Simulation summary

r²SCAN+U run on NbCo₃Ba₄O₁₂ in P1, no. 1 finished: elastic constant (C11) = 241 GPa, elastic constant (C12) = 78.2 GPa, elastic constant (C13) = 68.6 GPa, elastic constant (C22) = 238 GPa, elastic constant (C23) = 68.6 GPa, elastic constant (C33) = 282 GPa
r²SCAN+rVV10 run on La₂CaN in R3̄m, no. 166 finished: electrons per atom (filled shells, La 5d) = 1.9, band centre from the Fermi level (filled shells, La 5d) = -1.75 eV, electrons per atom (filled shells, La 4f) = 0.2, band centre from the Fermi level (filled shells, La 4f) = -2.02 eV, electrons per atom (filled shells, N 2p) = 3.9, band centre from the Fermi level (filled shells, N 2p) = -3.23 eV
r²SCAN run on SnIn₄Mg₇ in P3̄m1, no. 164 finished: interband ε2 (3 eV) = 6.5, interband ε2 (5 eV) = 1.5
r²SCAN run on NiNbSb in Pnma, no. 62, 121Sb nuclear gamma resonance (NGR) spectrum finished: isomer shift against InSb (Sb) = 2.99 mm/s, quadrupole coupling (Sb) = -2.96 mm/s, field gradient Vzz (Sb) = 6.76 ×10²¹ V/m², field gradient's asymmetry (Sb) = 0.01